First-principles data

c-Si (Fd-3m) containing 1.5×10²¹ O atoms per cm³ on lattice sites (3.12 at.%), host at its undoped r2SCAN lattice constants, regularly spaced neutral dopants with local mm2 symmetry, without spin-orbit effects by r2SCAN meta-GGA (remark: not checked against measurements; the host is distorted throughout the cell) -> VBM shift upon doping, with host-core alignment -0.142 eV, Bloch spectral weight of the VB edge 68 %, O-projected weight of the valence-band edge 1.9 %, EC(doped) − EC(undoped) with the host cores aligned 0.040 eV, spectral weight retained by the conduction band edge 89 %, CBM weight on O 1.7 %
H2 adsorbed on Si-terminated C54-TiSi2(111) precovered with 17.6 H per nm², 1.36 nm² cell by r2SCAN+rVV10//rev-vdW-DF2 (remark: the same calculation in rev-vdW-DF2 missed its lab check on clean surfaces; the surface itself rearranges; the layer has a lower arrangement that the search missed; the search may have missed a lower arrangement of the layer; may include a further rebuilding of the surface) -> adsorption energy E_ads (negative = bound) -0.04 eV, coverage-induced change in adsorption energy from the clean surface (positive if weaker) 0.00 eV
SnS-type monolayer of Pb2SeTe (Pb and Se above, Pb and Te below), second-lowest form kept from a search in a 2×2 cell, on the polar form's lattice, space group Cmm2 by r2SCAN+rVV10 (remark: not checked against measurements; only roughly relaxed, and may have returned to the polar or another known form) -> total energy with respect to the polar structure 6.00 meV per 4-atom cell, magnitude of the potential step across it 0.13 V, thickness between the outermost atomic planes 3.05 Å
amorphous Ga-Zn oxide (Ga:Zn = 2:1), Zn atom (bonded to 4 O at 1.89 to 2.12 Å), defect-free, quenched sample 5 by HSE06 on r2SCAN geometries (remark: such values missed their lab check; a learned potential made the glass) -> C_Q (e²qQ/h) of ⁶⁷Zn 25.2 MHz
monoclinic Ga2O3, zinc–nitrogen complex (Zn_Ga–N_O), charge state +3, S = 1/2, at the Ga site coordinated by 4 O (average distance 1.84 Å) and the O site coordinated by 3 Ga (average distance 1.91 Å), approximately Cs symmetry by r2SCAN on HSE06 geometries -> total net spin on gallium atoms 0.03 electrons, total net spin on nitrogen atoms 0.64 electrons, total net spin on oxygen atoms 0.31 electrons, total net spin on zinc atoms 0.02 electrons
zinc-blende GaAs, vacancy–oxygen complex (Vac_As–O_As), total magnetic moment 1 μB for q = -1 and 0 μB for q = -2, metastable configuration at q = -1 by HSE06 hybrid DFT (remark: one charge is never the lowest (negative U); the same atoms are lower as another defect) -> generalised configuration coordinate offset ΔQ between the -1 and -2 charge states 8.33 amu^½ Å, largest atomic displacement between the -1 and -2 charge states 0.71 Å
NbN (space group P-6m2, hexagonal), vacancy-assisted gold migration, replacing nitrogen, with a nitrogen-site vacancy as its partner by r2SCAN meta-GGA -> Bader charge of Au in the lowest-energy configuration -1.01 e, local magnetic moment on Au in the most stable configuration 0 μ_B, ground-state relaxation volume 17.0 Å^3, shortest Au-Nb distance in the lowest-energy state 2.41 Å, shortest Au-N distance in the lowest-energy state 2.69 Å
chlorine diffusion from below toward the θ-CuAl2(001) surface with Al termination, Cl areal density 1.4 nm⁻², from the energetically preferred site 2.15–5 Å below the surface to that in the top 2.15 Å by RPBE on rescaled rev-vdW-DF2 geometries (remark: not checked against measurements; metastable, as a structure with a displaced host atom lies lower) -> zero-point-exclusive overall barrier height 0.63 eV
Hf0.5Zr0.5O2 in the tetragonal P42/nmc structure with Tm replacing 6.25% of the cations, charge-balanced by vacancies on 1.56% of the O sites, zero stress, one Hf15Zr15Tm2O63 special quasirandom structure (SQS) by DFT-LDA (remark: the same calculation in r2SCAN+rVV10 missed its lab check) -> orientationally averaged static dielectric constant, clamped cell 38.6, smallest principal value of εr^S (static) 22.5, ε2^S (static, ε1^S ≤ ε2^S ≤ ε3^S, principal values) 44.1, highest principal static relative permittivity at constant strain 49.1
m-HfO2, copper–carbon complex (Cu_i–C_O), charge 0, spin 1/2, on the O site with 4 Hf at a mean 2.20 Å, about C1 symmetry, nucleus: O with 4 Hf at 2.11 to 2.27 Å, 2.73 Å from the atom with the most spin by DD-PBE0 on HSE06 geometries -> a_iso(¹⁷O) -8.06 MHz, axial component of the ¹⁷O hyperfine tensor, (A∥ − A_iso)/2 -2.77 MHz, ¹⁷O quadrupole coupling constant 0.73 MHz, Voronoi atomic spin population ρ 0.017 electrons
W replacing Ni at the Σ5 (210) symmetric tilt boundary about [001] in fluorite-structured NiSi2, replacing the least crowded nickel atom, one solute atom for every 1.30 nm² by r2SCAN meta-GGA (remark: not checked against measurements) -> solute binding energy relative to a substitutional site in bulk NiSi2, negative if bound -1.72 eV
BAs (space group F-43m, cubic), strained along the (110) plane normal, no lateral cell relaxation by r2SCAN meta-GGA -> true axial stress σt under 1.2% tensile strain 3.85 GPa, true axial stress σt under 3% tensile strain 9.03 GPa, true axial stress σt under 6% tensile strain 16.4 GPa, true axial stress σt under 9% tensile strain 22.1 GPa, true axial stress σt under 12% tensile strain 26.5 GPa, true axial stress σt under 15% tensile strain 29.7 GPa